First-principles data

When a Ta₂O₅(010) slab (No. 65) (13.0 Å film) is calculated with PBEsol, the surface energy is 0.74 J/m².
We ran HSEsol on the (001) surface of AgReO4 (I41/a) (11.6 Å film) and found that its calculated band gap is 3.85 eV.
When a K₂ClI(112̄0) slab (No. 166) (11.4 Å film) is calculated with LDA, the surface energy is 0.28 J/m².
When a sheet of MoSeTe (P63mc) (2 layers) is calculated with LDA+SOC (remark: doubtful), the electron affinity is 3.73 eV.